Calculated properties

We ran r²SCAN on an O atom (bonded to 1 In and 2 Ga; 3.13 Å from the defect) at an O vacancy holding one H (charge +1; as H on metal; the missing O was bonded to 1 In and 2 Ga; nearest metals Zn at 2.0 Å, In at 2.3 Å, Ga at 2.7 Å, Ga at 3.1 Å and Ga at 3.4 Å) in a-InGaZnO (In:Ga:Zn = 1:4:1) (remark: not checked against measurements; a learned potential made the glass; includes a lasting rearrangement of the glass; without the cell's charged background, about 0.2 eV higher per unit of positive charge; with the core hole its sign may differ) and found that its initial-state O 1s binding-energy shift (relative to its element's mean in the defect-free film) is -0.12 eV and its initial-state O 1s binding-energy shift (relative to the same atom without the defect) is -0.38 eV.
We ran harmonic transition-state theory on RPBE//rev-vdW-DF2 on TiCl4* → TiCl3* + Cl* on Si-terminated C54-TiSi2(111) with 17.6 Ti/nm² preadsorbed (in-plane cell area 1.36 nm²) (remark: it may split as it lands; the program warned about an electronic state; may be too fast, as any rise to the separated fragments isn't counted) and found that its log10 of the forward rate constant in s⁻¹ (200 °C) is 12.3, its log10 of the forward rate constant in s⁻¹ (300 °C) is 12.4 and its log10 of the forward rate constant in s⁻¹ (400 °C) is 12.5.
We ran r²SCAN on r²SCAN+rVV10 geometries on the reaction Si-O + NH3 → Si-NH2 + H-O of one molecule with one Si-O bond in amorphous SiO2 with one OH group per six Si atoms (Si36O75H6 model) (one typical bond, r = 1.61 Å, θ(Si–O–Si) = 134°, nearest neighbors of attacked Si: 4 O, of leaving O: 2 Si) (remark: the same calculation in r2SCAN+rVV10 missed its lab check on reaction energies; the glass is a bond-switching model) and found that its reaction energy (from the free gas and the empty glass, negative if favourable) is 1.27 eV.
We ran rev-vdW-DF2 on Ru(acac)2(CO) adsorbed on Ru/Si-terminated CsCl-type RuSi(110) (acac: acetylacetonate) and found that its shortest bond from adsorbate Ru to surface Si is 2.46 Å, its shortest bond from adsorbate Ru to surface Ru is 2.88 Å, its shortest bond from adsorbate C to surface Ru is 2.15 Å, its longest C-C bond length within the adsorbate is 1.51 Å, its longest Ru-O bond length within the adsorbate is 2.11 Å and its longest C-O bond length within the adsorbate is 1.29 Å.
We ran r²SCAN+rVV10//rev-vdW-DF2 on the loss of one Cl atom from adsorbed MoO2Cl2 to the Mo(321) surface, leaving MoO2Cl* and Cl* (remark: this method puts whole depositions too far uphill) and found that its reaction energy (each species adsorbed separately) is -0.67 eV.
We ran r²SCAN on the (40-45) twin boundary in WC-type TaN (remark: not checked against measurements) and found that its work of cleaving the perfect crystal on the boundary's planes is 6.78 J/m².
When N on O's site next to interstitial H in HfSiO4 (I41/amd) (charge -1, spin 1/2, about C1 symmetry, nucleus: O with 1 Si at 1.61 Å and 2 Hf at 2.18 Å, 2.18 Å from the atom with the most spin) is calculated with PBEsol on HSE06 geometries (remark: this charge is never the stable one; not a gapped ground state in this method), the isotropic ¹⁷O hyperfine coupling a is 5.13 MHz, the axial ¹⁷O hyperfine coupling b (A∥ = a + 2b) is -0.61 MHz and the net spin on the atom (in its Voronoi cell) is 0.026 electrons.
We ran ωB97M-V//r²SCAN+rVV10 on AlCl3 on hydroxylated α-quartz SiO2(0001) with 9.7 geminal (Q2) silanols per nm² (intact molecule, surface coverage 0.70 nm^-2) (remark: the same calculation in r2SCAN+rVV10 missed its lab check) and found that its adsorption energy (against half a free Al2Cl6 molecule) is -0.95 eV.
We ran r²SCAN-D4/SMD//B3LYP-D4 with no outer waters on the aqueous conversion of [WO2(H2PO4)(OH)(H2O)2] (distorted octahedral, singlet, ligand bound by 1 phosphoryl O, protonated at phosphoryl O ×2) to [WO(H2PO4)(OH)3(H2O)] (octahedral, singlet, ligand bound by 1 phosphoryl O, protonated at phosphoryl O ×2) (balanced by liquid water; ligand, in any protonation state: phosphate) (remark: not checked against measurements) and found that its standard Gibbs energy change at 25 °C is 1.3 kJ/mol.
When the reaction In* + PMe3(g) → In(PMe3)* at a top In atom (originally bonded to 6 F) on InF3(01-12) (surface area of 1.17 nm² per cell) is calculated with rev-vdW-DF2//r²SCAN+rVV10 (remark: not checked against measurements), the reaction energy of the ligand's uptake is -1.55 eV.
When the gas-phase dissociative electron attachment e⁻ + In(vinyl)3 → In(vinyl)2⁻ + C2H3 is calculated with PBE0-D3(BJ)//ωB97X-D3(BJ) (remark: not checked against measurements), the thermochemical threshold energy at 0 K is 1.49 eV.
We ran ωB97X-D3(BJ) on the gas-phase oxidative addition WCp2 + HCl → WHCp2Cl and found that its Hirshfeld charge on the W in the first reactant is 0.20 e, its Cl-H distance (reacting bond in the second reactant) is 1.28 Å, its Cl-H Mayer bond order (reacting bond in the second reactant) is 0.99 and its Hirshfeld charge on the Cl in the second reactant is -0.13 e.
We ran ωB97M-V//ωB97X-D3(BJ) on the reaction CHF2(g) + e⁻ → CF2(g) + H⁻(g) (remark: not checked against measurements) and found that its thermochemical threshold energy at 0 K is 1.85 eV.
We ran r²SCAN-D4//PBE0-D3(BJ) on the gas-phase reaction InCl2(NHiPr) → InCl2 + NHiPr (remark: not checked against measurements) and found that its bond dissociation enthalpy at 298 K is 239.4 kJ/mol.
When the C–O complex (CSi–OC) in 4H-SiC (4H host, defect with charge +2 and Cs point-group symmetry) is calculated with RPBE at r²SCAN's lattice, the mean distance from C to 3 C neighbours (for the defect's C) is 1.523 Å and the mean distance from O to 3 Si neighbours (for the defect's O) is 1.849 Å.
When glide by [100] on the (001) slip plane of NiSi2 (Fm-3m, no. 225) (interplanar spacing at the slip plane 1.31 Å, 2% biaxial tensile strain in the slip plane) is calculated with RPBE on r²SCAN geometries (remark: not checked against measurements), the unstable stacking fault energy (also relaxed sideways) is 1231 mJ/m².